| Crystal | Symmetry | Method | Hole effective mass mh* harmonically averaged over directions [m_0] |
|---|---|---|---|
| ZrPtS4 | P2/m, No. 10 | r²SCAN+D3(BJ) | 0.638 |